First-principles data

We ran PBEsol on Co2NiSi6 (space group I4/mmm) (+1.6% biaxial strain in the (110) plane, other dimensions held) and found that its computed band gap is 0.0 eV.
When AlCr$_3$N (space group Pm$\bar{3}$m) (lattice fixed to that of Cr$_3$GaN) is calculated with LDA, the computed band gap is 0.0 eV.
When CuTa (space group R$\bar{3}$m) ((0001) biaxial strain, ε = +1.5%) is calculated with PBE, the computed band gap is 0.0 eV.
We ran PBEsol on ordered Ga$_{0.75}$Al$_{0.25}$P (space group Amm2) (at p = 4.5 GPa) and found that its computed band gap is 1.4 eV.
When CuSn3O4 (space group P4mm) (-0.5% biaxial strain in the (001) plane) is calculated with rev-vdW-DF2, the computed band gap is 0.0 eV.
When Ca2FeNbO6 (space group P4/mmm) is calculated with LDA, the computed band gap is 0.0 eV.
We ran PBEsol on AlMg$_{14}$Sb (space group P$\bar{6}$m2) and found that its computed band gap is 0.0 eV.
We ran PBE+D3(BJ) on In2GaAlO6 (space group P-6m2) (+1.2% biaxial strain in the (0001) plane) and found that its computed band gap is 1.5 eV.
When orthorhombic SrH$_2$ is calculated with GLLB-SC, the computed band gap is 6.1 eV.
When MnFe (space group P4/mmm) is calculated with PBE (remark: doubtful), the computed band gap is 0.0 eV.
When Si2N2O (space group Cmc21) (+1.2% biaxial strain in the (010) plane) is calculated with PBE0@PBE, the computed band gap is 7.0 eV.
In the lab, Ti2MgO5 (Cmcm) shows a band gap of 3.4 eV (pseudobrookite). When pseudobrookite-type Ti$_2$MgO$_5$ is calculated with SCAN, the computed band gap is 3.3 eV.
When Pt2Cu3 (space group R-3m) (-1% biaxial strain in the (11-20) plane) is calculated with PBEsol, the computed band gap is 0.0 eV.
In the lab, Ag2S (α, monoclinic) shows a band gap of 1.0 eV (298 K, approximate). We ran PBEsol on Ag$_2$S (space group Cmcm) and found that its computed band gap is 0.9 eV.
When TaMnO$_2$S$_2$ (space group Pm) (at p = 8 GPa) is calculated with PW91, the computed band gap is 0.0 eV.
When ordered Ge$_{0.25}$Si$_{0.75}$O$_2$ (space group Immm) ((001) biaxial strain, ε = +0.75%) is calculated with HSE06@PBE, the computed band gap is 5.7 eV.